HgO<sub>8</sub>W<sub>2</sub>Zn<sub>3</sub> [P1], [001] axis strained uniaxially by -2.4% / r²SCAN / a-axis length 4.814 Å / lattice parameter b 6.737 Å / unit cell dimension c 6.817 Å / density 7.674 g cm⁻³ / average nearest-neighbor distance 1.898 Å / minimum first-shell distance around Hg 2.364 Å
B<sub>2</sub>Mn<sub>2</sub>Si [Cmmm], -2.4% (001) biaxial strain / r²SCAN / computed band gap 0.0 eV